Computed values

Sc11Rh4Al9 (Cmmm, #65) by r2SCAN -> bare plasma frequency ω_pl 2.56 eV, root-mean-square Fermi velocity 3.16 ×10⁵ m/s, bulk resistivity × electron mean free path 27.5 ×10⁻¹⁶ Ω m², lowest plasma frequency ω_p 1.38 eV, maximum plasma energy ħω_p 3.68 eV, figure of merit ρλ along the optimal transport axis 15.5 ×10⁻¹⁶ Ω m²